Calculated properties

## CsCl-type CoSc
r²SCAN results
maximum atom-resolved spin moment: 1.069 Bohr magnetons

## GeSnO4 in P21/c
r²SCAN results
density: 6.647 g/cc
mean distance to the closest neighbouring atom: 1.911 Å
a-axis length: 5.455 Å
length of lattice vector b: 4.620 Å
lattice constant c: 5.468 Å
β (conventional cell): 112.2 deg

## cubic SrNaAs in F-43m, on the lattice of NaSrP
PBEsol results
remark: doubtful; without LO-TO splitting
highest phonon wavenumber at q = 0 (without LO–TO splitting): 183 cm-1

## FrCdICl2 in P4/mmm
HSE06 results
remark: doubtful: the cell and its end members may not have kept one structure
excess enthalpy over a mechanical mixture of Pm-3m FrCdCl<sub>3</sub> and Pm-3m FrCdI<sub>3</sub>: 37.56 meV atom⁻¹

## CuGaC4P3N in R3m
PBEsol results
remark: doubtful: it relaxed to a cell whose proportions differ from the given one's by over 8%
average volume per atom: 24.5 Å3/atom

## cubic RhMn<sub>4</sub>Ta in F-43m
PBEsol results
lowest zone-center optical phonon frequency (negative if imaginary): 116.4 cm-1

## tetragonal Al<sub>2</sub>RuTiSc<sub>2</sub> in I4mm
SevenNet-0 (machine-learned potential) results
remark: doubtful: it relaxed to a cell whose proportions differ from the given one's by over 8%
average volume per atom: 17.7 Å3/atom

## B5N2As3 in R3m
r²SCAN results
average volume per atom: 10.6 Å3/atom

## Hf3SSe2Te3 in P3m1
rVV10 results
formation energy from the elements: -1.07 eV/atom

## orthorhombic MoScN<sub>3</sub> in Ama2
PBEsol results
B<sub>0</sub>: 144 GPa

## tetragonal Na<sub>2</sub>Mg<sub>2</sub>SbBi in P4mm
HSE06 results
m<sub>e</sub>*: 0.10 m0

## Ti4Rh3Au5 in C2/m
LDA results
average volume per atom: 15.1 Å3/atom

## rhombohedral AlGa<sub>4</sub>N<sub>4</sub>Sb in R3m
HSE06 results
formation energy from the elements: -0.46 eV/atom

## Au3VTe4 in P-43m
LAK results
average volume per atom: 32.3 Å3/atom

## trigonal AlRbGeBr<sub>6</sub> in P312
PBEsol results
remark: without LO-TO splitting
highest phonon wavenumber at q = 0 (without LO–TO splitting): 297 cm-1

## LiHfRhSn in F-43m
PBEsol results
theoretical smallest valence-to-conduction band gap at the same k-point: 1.907 eV